Task: estimate the r2SCAN+rVV10 result for the (001) surface of Ca4Bi2O [I4/mmm].
Answer: ionisation energy 3.75 eV

Q: What does r²SCAN give for the (120) surface of Mg5Se4S [I-4]?
A: The ionisation energy is 6.37 eV.

Task: estimate the r²SCAN result for the (001) surface of Ba4OF6 [P-42m].
Answer: ionisation energy 4.94 eV

Task: estimate the r²SCAN result for a (102)-oriented surface of In3AlN4 [I-42m, No. 121].
Answer: ionisation energy 5.38 eV

Task: estimate the r²SCAN result for a (01-11)-oriented surface of B2O3-I.
Answer: ionisation energy 8.48 eV

Q: What does r²SCAN give for a (110)-oriented surface of half-Heusler FeTiTe (spin-unpolarized)?
A: The ionisation energy is 3.83 eV.

Task: estimate the r2SCAN+rVV10 result for a (111)-oriented surface of cubic BaF2.
Answer: ionisation energy 7.67 eV

Q: What does r²SCAN give for the (01-11) surface of Li2BaTe2 [P-3m1]?
A: The ionisation energy is 4.67 eV.

Q: What does r²SCAN give for the (10-14) surface of La2MgGeO6 [R-3]?
A: The ionisation energy is 6.32 eV.

Q: What does r²SCAN give for the (0001) surface of RbSrCl3 [R-3]?
A: The ionisation energy is 6.70 eV.

Q: What does r²SCAN give for the (110) surface of SrCaO2 [P4/mmm]?
A: The ionisation energy is 3.77 eV.

Q: What does r2SCAN+rVV10 give for a (110)-oriented surface of CuAlTe2 [I-42d, No. 122]?
A: The ionisation energy is 5.19 eV.

Q: What does r2SCAN+rVV10 give for a (110)-oriented surface of NaGaTe2 [I4/mcm, No. 140]?
A: The ionisation energy is 3.99 eV.

Task: estimate the r2SCAN+rVV10 result for a (110)-oriented surface of AuInTe2 [I-42d, No. 122].
Answer: ionisation energy 4.99 eV

Q: What does r2SCAN+rVV10 give for the (101) surface of YSb3S6 [P21/m]?
A: The ionisation energy is 5.68 eV.

Task: estimate the r2SCAN+rVV10 result for a (100)-oriented surface of Ag2CuTaTe4 [P-42m, No. 111].
Answer: ionisation energy 4.45 eV